DD-PBE0 on HSE06 geometries gives substitutional rhenium on the silicon site (ReSi) in zinc-blende SiGe (an ordered alloy, charge 0, spin 1/2, about D2d symmetry, nucleus: Si with 4 Ge at 2.40 Å, 7.86 Å from the atom with the most spin, mean of 8 alike) (remark: the isotropic part lacks core polarization) an isotropic ²⁹Si hyperfine coupling a of -1.40 MHz and an axial ²⁹Si hyperfine coupling b (A∥ = a + 2b) of -0.25 MHz.